vdW-DF3-opt1 predicts that Na2PdClBr3 (space group Amm2) (remark: doubtful) has a directionally averaged hole effective mass (harmonic mean) of 1.978 m₀.
r2SCAN+D3(BJ) predicts that LaYGeMoO8 (space group I-4, #82) has a directionally averaged hole effective mass (harmonic mean) of 2.468 m₀ and a frequency of the highest optical mode at Γ in the computed cell of 890.4 cm-1.
PBEsol gives BiAuRbCs (space group Ama2, #40) (remark: doubtful) a directionally averaged hole effective mass (harmonic mean) of 1.381 m₀.
PBEsol+SOC predicts that IrKS2 (space group R3m, #160) has a directionally averaged hole effective mass (harmonic mean) of 1.057 m₀, a G_VRH of 39.84 GPa, an E_VRH of 101.7 GPa, a stiffness matrix element C11 of 167.8 GPa and a stiffness matrix element C12 of 60.38 GPa.